Simulation summary

triclinic BeZnSi<sub>2</sub>As<sub>4</sub> [#1] | DFT-PBEsol | average volume per atom 20.1 Å³/atom
hexagonal W<sub>2</sub>MoSe<sub>6</sub> [#187], at p = 1.5 GPa | rev-vdW-DF2 | average volume per atom 20.5 Å³/atom
RhIn2 [Fm-3m] | PET-OMat-S (machine-learned potential) | average volume per atom 21.8 Å³/atom
orthorhombic Hf<sub>4</sub>FeCu<sub>3</sub> [#47], biaxial ε<sub>∥</sub> = +1.6%, (001) plane | DFT-PBEsol | DOS within ~0.2 eV of E<sub>F</sub> 1.022 states/eV per atom | elastic strain energy 5.645 meV/atom | ⟨σ<sub>∥</sub>⟩ (tension positive) 3.559 GPa